Calculated properties

At the r²SCAN level, tetragonal Sc2MgPd4In (P4/mmm) shows an interband part of Im ε(ω) at a photon energy of 0.5 eV of 62, an interband part of Im ε(ω) at a photon energy of 0.75 eV of 35, an interband part of Im ε(ω) at a photon energy of 1 eV of 23, an interband part of Im ε(ω) at a photon energy of 1.25 eV of 11, an interband part of Im ε(ω) at a photon energy of 1.5 eV of 5.7 and an interband part of Im ε(ω) at a photon energy of 2 eV of 6.9.

According to r²SCAN, hexagonal Mo4AlGeC2 (P-6m2) has an interband part of Im ε(ω) at a photon energy of 3 eV of 16 and an interband part of Im ε(ω) at a photon energy of 5 eV of 10.

At the r²SCAN level, tetragonal YMnCuGe2 (I-4m2) shows an interband part of Im ε(ω) at a photon energy of 0.5 eV of 16, an interband part of Im ε(ω) at a photon energy of 0.75 eV of 26, an interband part of Im ε(ω) at a photon energy of 1 eV of 28, an interband part of Im ε(ω) at a photon energy of 1.25 eV of 25, an interband part of Im ε(ω) at a photon energy of 1.5 eV of 21 and an interband part of Im ε(ω) at a photon energy of 2 eV of 17.

At the r²SCAN level, Pr5Ge3C (P63/mcm) shows an interband part of Im ε(ω) at a photon energy of 0.5 eV of 31, an interband part of Im ε(ω) at a photon energy of 0.75 eV of 26, an interband part of Im ε(ω) at a photon energy of 1 eV of 25, an interband part of Im ε(ω) at a photon energy of 1.25 eV of 19, an interband part of Im ε(ω) at a photon energy of 1.5 eV of 16 and an interband part of Im ε(ω) at a photon energy of 2 eV of 15.

At the r²SCAN level, orthorhombic Sr4Ag3In (Pmm2) shows an interband part of Im ε(ω) at a photon energy of 0.5 eV of 77, an interband part of Im ε(ω) at a photon energy of 0.75 eV of 46, an interband part of Im ε(ω) at a photon energy of 1 eV of 27, an interband part of Im ε(ω) at a photon energy of 1.25 eV of 19, an interband part of Im ε(ω) at a photon energy of 1.5 eV of 15 and an interband part of Im ε(ω) at a photon energy of 2 eV of 8.6.

According to r²SCAN, Sr2PtP2 (C2/m) has an interband part of Im ε(ω) at a photon energy of 3 eV of 7.5 and an interband part of Im ε(ω) at a photon energy of 5 eV of 5.9.

At the r²SCAN level, hexagonal BaNi3Si2 (P6_3/mmc) shows an interband part of Im ε(ω) at a photon energy of 0.5 eV of 55, an interband part of Im ε(ω) at a photon energy of 0.75 eV of 19, an interband part of Im ε(ω) at a photon energy of 1 eV of 15, an interband part of Im ε(ω) at a photon energy of 1.25 eV of 16, an interband part of Im ε(ω) at a photon energy of 1.5 eV of 14 and an interband part of Im ε(ω) at a photon energy of 2 eV of 9.7.

At the r²SCAN level, trigonal Ba3Au2 (P-3m1) shows an interband part of Im ε(ω) at a photon energy of 0.5 eV of 38, an interband part of Im ε(ω) at a photon energy of 0.75 eV of 38, an interband part of Im ε(ω) at a photon energy of 1 eV of 27, an interband part of Im ε(ω) at a photon energy of 1.25 eV of 18, an interband part of Im ε(ω) at a photon energy of 1.5 eV of 13 and an interband part of Im ε(ω) at a photon energy of 2 eV of 6.4.